We ran HSEsol on 1T-PdSe<sub>2</sub> (+2% uniaxial strain along [1-100]) and found that its electronic density of states near the Fermi level (within about 0.2 eV) is 0.286 states/eV per atom, its average electron speed at the Fermi level is 5.758 10⁵ m/s, its strain-induced change in total energy is 2.678 meV/atom and its applied uniaxial stress (σ > 0 for tension) is 2.283 GPa.
We ran DFT (PBEsol) on monoclinic intermetallic RuCo<sub>6</sub> [C2/m, #12] (-0.5% biaxial strain in the (100) plane) and found that its electronic density of states near the Fermi level (within about 0.2 eV) is 1.446 states/eV per atom, its DOS spin polarization near E<sub>F</sub> is -27.46 %, its largest local magnetic moment (spin contribution) is 1.661 μ_B, its strain-induced change in total energy is 0.537 meV/atom and its avg. in-plane stress (+ = tension) is -1.708 GPa.
We ran BLYP on orthorhombic intermetallic Mn<sub>3</sub>CuAl<sub>4</sub> [Pmmm, #47] (-2.4% biaxial strain in the (001) plane) and found that its electronic density of states near the Fermi level (within about 0.2 eV) is 0.775 states/eV per atom, its DOS spin polarization near E<sub>F</sub> is -52.35 % and its largest local magnetic moment (spin contribution) is 1.792 μ_B.
We ran r2SCAN meta-GGA on monoclinic intermetallic Ag<sub>3</sub>Pd<sub>2</sub>Sn [C2, #5] (at 5 GPa) and found that its electronic density of states near the Fermi level (within about 0.2 eV) is 0.313 states/eV per atom.
When monoclinic intermetallic Mg<sub>4</sub>AuCu<sub>2</sub>Al [C2/m, #12] is calculated with HSE06 hybrid DFT (remark: doubtful), the electronic density of states near the Fermi level (within about 0.2 eV) is 0.214 states/eV per atom.
When Y₄LuP₅ [I4/m] (+3% (001) biaxial strain, out-of-plane dimension fixed) is calculated with WC, the electronic density of states near the Fermi level (within about 0.2 eV) is 0.104 states/eV per atom.
We ran r2SCAN meta-GGA on hexagonal intermetallic Zr<sub>6</sub>RuIn<sub>2</sub> [P-62m, #189] and found that its electronic density of states near the Fermi level (within about 0.2 eV) is 1.097 states/eV per atom, its isotropic shear modulus μ (Hill approximation) is 44.59 GPa, its polycrystalline Young's modulus (Hill) is 117.3 GPa, its C<sub>11</sub> is 164.8 GPa, its C<sub>12</sub> is 88.87 GPa and its C<sub>13</sub> is 71.95 GPa.
We ran optB88-vdW on body-centered cubic Ag (+3.6% uniaxial strain along [001]) and found that its electronic density of states near the Fermi level (within about 0.2 eV) is 0.277 states/eV per atom and its average electron speed at the Fermi level is 13.98 10⁵ m/s.